Computed values

SiClF* → SiCl* + F* on the Mo/Si-terminated (110) surface of tetragonal MoSi2 by RPBE//rev-vdW-DF2 (remark: not checked against measurements) → ΔEr (each adsorbed species calculated separately) 0.21 eV
dissociation of adsorbed HCHO to adsorbed CH2 and O on Rh(111) with 1.9 preadsorbed acetylacetonate ligands per nm², 1.57 nm² cell, acac: acetylacetonate by r2SCAN+rVV10//rev-vdW-DF2 (remark: not checked against measurements; the slab's lower magnetic state isn't used) → ΔEr (each adsorbed species calculated separately) -0.28 eV
reaction Ir(EtCp)(cod)* + O* → Ir(EtCp)* + cyclo[CH(O)CH2CH2CHCHCH2CH2CH]* on Ir(100), cod: 1,5-cyclooctadiene by r2SCAN+rVV10//rev-vdW-DF2 (remark: this method puts whole depositions too far uphill) → ΔEr (each adsorbed species calculated separately) -3.43 eV
reaction Zr(MeCp)* → Zr* + (MeCp)* on Al-terminated D023-ZrAl3(110) by rev-vdW-DF2 (remark: this method puts whole depositions too far uphill) → ΔEr (each adsorbed species calculated separately) 1.95 eV
the reaction Al(N(CH3)2)(acac)* → Al(acac)* + N(CH3)2* on Al/Ru-terminated RuAl(110), acac: acetylacetonate by optB88-vdW//rev-vdW-DF2 (remark: this method puts whole depositions too far uphill) → ΔEr (each adsorbed species calculated separately) 0.64 eV
CCHCH2O(ads) → CH2CHC(ads) + O(ads) on the Pt(111) surface by r2SCAN+rVV10//rev-vdW-DF2 (remark: not checked against measurements) → ΔEr (each adsorbed species calculated separately) -0.28 eV
reaction Al(hfac)I2* → Al(hfac)I* + I* on Al/Cu-terminated θ-CuAl2(101), hfac: hexafluoroacetylacetonate by rev-vdW-DF2 (remark: this method puts whole depositions too far uphill) → ΔEr (each adsorbed species calculated separately) -0.72 eV
cleavage of AlI4* into AlI3* and I* on Al/Cu-terminated η2-CuAl(001) (setting with b shortest and a longest) by r2SCAN+rVV10//rev-vdW-DF2 (remark: this method puts whole depositions too far uphill) → ΔEr (each adsorbed species calculated separately) -0.15 eV
the reaction CH3CH2I* → C2H5* + I* on Ru(0001) precovered with 9.8 O per nm², 1.02 nm² cell by optB88-vdW//rev-vdW-DF2 (remark: not checked against measurements; the layer rearranges into a higher form than its reference, and a lower one may exist) → ΔEr (each adsorbed species calculated separately) -0.43 eV
amorphous SiO2 with 4.1 OH per nm², reaction O-H* + O-SbCl2* → (O)2SbCl* + HCl (later ligand exchange; following O-H* + SbCl3 → O-SbCl2* + HCl; the grafted Sb is bonded to one O of the surface), 1.45 nm² cell by rev-vdW-DF2//r2SCAN+rVV10 (remark: not checked against measurements; one patch of a glass that a learned potential made) → reaction energy ΔEr to the isolated products 0.80 eV, reaction energy ΔE before by-product desorption, products adsorbed 0.39 eV, E_des of the gaseous product 0.41 eV
CH3N(CH)CHC(CH2)O* dissociation to CH3NCHC(CH2)O* and CH* on the mixed Ni/Si termination of NiSi(010) (b < a < c setting) by rev-vdW-DF2 (remark: not checked against measurements) → ΔEr (each adsorbed species calculated separately) -0.68 eV